crystal; symmetry; system; functional; remark; result
Ti0.25Hf0.75Si2; Cmcm; random alloy; r2SCAN; -; volume 16 Å³ per atom
rhombohedral Hf4C3N(10-11) surface; R-3m, no. 166; a half layer of N termination above Hf; r2SCAN; -; surface energy 4.0 J/m²
chalcopyrite Ga0.5Al0.5As; I-42d, no. 122; antisite As on the Al sublattice; HSE06; -; "transition level above valence band (+2/+1) 0.61 eV; transition level below conduction band (+2/+1) 1.47 eV; transition level above valence band (+1/0) 1.03 eV; transition level below conduction band (+1/0) 1.05 eV"
monoclinic Ba5SrAu5(101) surface; C2/m, no. 12; Ba5SrAu5 termination above Ba5SrAu5; r2SCAN; -; "outer atoms move out from slab middle (Au) -0.03 Å; outer atoms move out from slab middle (Sr) -0.21 Å"
E-type Gd2Si2O7; Pnma, no. 62; neutral Si vacancy, 4c position, (x, y, z) = (0.18, 0.25, 0.62), silicon-rich environment; r2SCAN; -; "unrelaxed formation energy 15.87 eV; change of net moment 0.0 μB"
YCo2RhSi2; Imma; (010) surface, ending in YRh over Si; r2SCAN; -; work function 4.2 eV
Zn2GeSiN4; P21; (001) surface, ending in N over ZnGe; r2SCAN; -; outer atoms move out from slab middle (N) 0.10 Å
α-SnO; P4/nmm, no. 129; C dopant on an O site, in the growth limit that most favours this defect; r2SCAN+rVV10 with HSE06 band edges; further charges may be stable; formation energy with Fermi level in mid gap 3.37 eV
M'-LuTaO4; P2/c, no. 13; Ti dopant on a Ta site, in the growth limit that most favours this defect; r2SCAN with HSE06 band edges; -; "formation energy with Fermi level at valence band top (charge +1) 0.80 eV; formation energy with Fermi level at valence band top (charge 0) 1.54 eV; formation energy with Fermi level at valence band top (charge -1) 2.71 eV; formation energy with Fermi level at valence band top (charge -2) 8.03 eV"
tetragonal MgHgZn2Se4(110) surface; I-42m, no. 121; MgHgSe2 termination above Zn2Se2, from the bulk band edges; HSE06; -; ionization energy 6.2 eV
orthorhombic PtGeSe(100) surface; Pca21, no. 29; GeSe termination above Pt; r2SCAN; -; work function 5.0 eV
trigonal Ge3N4; P31c, no. 159; interstitial Ge; r2SCAN with HSE06 band edges; -; "unpaired electrons (charge +2) 0.00; unpaired electrons (charge +1) 1; unpaired electrons (charge 0) 0.00; unpaired electrons (charge -2) 0.00"
hexagonal Hf5Si3N(0001) surface; P63/mcm, no. 193; Hf3Si3 termination above Hf2N; r2SCAN; -; work function 4.2 eV
diamond cubic Si; Fd-3m, no. 227; B-Sb pair (B_Si–Sb_Si); r2SCAN; -; binding energy (positive if they attract) (B_Si(-1) + Sb_Si(+1) → B_Si–Sb_Si(0)) 0.56 eV
NbGe2; P6222; Ge and Nb on each other's sites, charge: 0; r2SCAN; -; energy to exchange two nearby atoms 4.05 eV
Sr2PrCu2GaO7; Ima2; (310) surface, ending in Cu over Cu and Sr, from the bulk band edges; r2SCAN; 4f levels left out; ionization energy 4.7 eV
La6OsI10; P-1; (011) surface, ending in I over I (out of LaI), I, La (out of LaI), La and La, from the bulk band edges; HSE06; -; ionization energy 4.3 eV
4H-SiC; -; Cl-F pair (Cl_C–F_i); HSE06; -; "binding energy (positive if they attract) (Fermi level at the valence band's top) 0.24 eV; binding energy (positive if they attract) (Fermi level at mid-gap) 2.12 eV; binding energy (positive if they attract) (Fermi level at the conduction band's bottom) 0.57 eV; binding energy (positive if they attract) (between neutral defects) 3.89 eV"
bixbyite Sc2O3; -; H interstitial migration, q=-1; HSE06; this method missed its lab check; migration barrier (in all three dimensions) 1.56 eV
tetragonal La2Pd2O5; P42/m, no. 84; C dopant on an O site, 8k position, fractional coordinates 0.2, 0.59, 0.24; HSE06; -; "transition level above valence band (+2/+1) 1.05 eV; transition level below conduction band (+2/+1) 1.82 eV; transition level above valence band (+1/0) 1.17 eV; transition level below conduction band (+1/0) 1.70 eV; transition level above valence band (0/-1) 1.91 eV; transition level below conduction band (0/-1) 0.96 eV"
alpha-quartz SiO2; -; Cu interstitial defect; HSE06; "the host may rearrange around Cu_i(-1); shallow levels aren't counted"; lowest stable charge -1 e
monoclinic Ba2GeTe2Se2(10-1) surface; P21/m, no. 11; Ba termination above Te, from the bulk band edges; HSE06; -; electron affinity 2.9 eV
Nb3Ir; Pm-3n; Nb migration by the vacancy mechanism, path: the easiest that leads in all three directions; r2SCAN on a learned potential's paths; -; migration barrier in all three directions 2.30 eV
Zr2Co0.5Ir0.5; I4/mcm, no. 140; randomly mixed alloy; r2SCAN; -; volume 20 Å³ per atom